Hg$_{3}$In$_{6}$P$_{7}$Se$_{2}$ (Imm2) by r2SCAN+rVV10 → mass density 5.90 g/cm3, ΔE vs. competing phases 69 meV atom⁻¹, cohesion energy 2.92 eV atom⁻¹, DOS at the Fermi level 0.29 per eV per atom
BeSi$_{2}$O$_{5}$ (P2/c) by r²SCAN → mass density 2.60 g/cm3, cohesion energy 6.40 eV atom⁻¹
YTc$_{4}$Si$_{2}$ (Cmmm) by r2SCAN+rVV10 → mass density 7.87 g/cm3, ΔE vs. competing phases 42 meV atom⁻¹, cohesion energy 6.36 eV atom⁻¹, DOS at the Fermi level 0.80 per eV per atom
TiPtSi (F$\bar{4}$3m) by r²SCAN → mass density 8.91 g/cm3, ΔE vs. competing phases 12 meV atom⁻¹, cohesion energy 6.07 eV atom⁻¹
BaCaNb2O6 (R32) by r²SCAN → mass density 5.77 g/cm3, ΔE vs. competing phases 85 meV atom⁻¹, cohesion energy 6.44 eV atom⁻¹, DOS at the Fermi level 0.27 per eV per atom
HgNpO$_{4}$ (Cmmm) by r2SCAN+U → mass density 8.91 g/cm3, ΔE vs. competing phases -14 meV atom⁻¹
FeOsAs$_{4}$ (P2/m) by r²SCAN → mass density 9.38 g/cm3, ΔE vs. competing phases 13 meV atom⁻¹, cohesion energy 4.22 eV atom⁻¹
PbSn2O6 (P42/mnm) by r²SCAN → mass density 7.85 g/cm3, ΔE vs. competing phases 9 meV atom⁻¹, cohesion energy 4.49 eV atom⁻¹
HoOCl (P4/nmm) by r²SCAN → mass density 7.22 g/cm3, ΔE vs. competing phases 24 meV atom⁻¹
YTe3Se (P4/nmm) by vdW-DF3-opt2 → mass density 6.30 g/cm3, ΔE vs. competing phases 49 meV atom⁻¹, DOS at the Fermi level 0.33 per eV per atom
Pb$_{4}$MgSeS$_{4}$ (C2/m) by r2SCAN+rVV10 → mass density 7.01 g/cm3, ΔE vs. competing phases 43 meV atom⁻¹, cohesion energy 3.76 eV atom⁻¹
monoclinic wolframite scandium orthoniobate by r²SCAN → mass density 4.80 g/cm3, cohesion energy 7.00 eV atom⁻¹
K$_{3}$NaZnP$_{14}$ (P1) by r²SCAN → mass density 2.08 g/cm3, ΔE vs. competing phases 42 meV atom⁻¹, cohesion energy 3.14 eV atom⁻¹
LuScPdB$_{3}$C$_{3}$Bi (R3) by r²SCAN → mass density 6.90 g/cm3, ΔE vs. competing phases 110 meV atom⁻¹, cohesion energy 6.08 eV atom⁻¹
YIrO$_{5}$ (C2/c) by r²SCAN → mass density 6.18 g/cm3, ΔE vs. competing phases 135 meV atom⁻¹, cohesion energy 5.32 eV atom⁻¹, DOS at the Fermi level 0.43 per eV per atom
Ti$_{2}$NbAlC$_{2}$ (P6$_{3}$/mmc) by GGA-PBEsol → mass density 5.19 g/cm3, DOS at the Fermi level 0.39 per eV per atom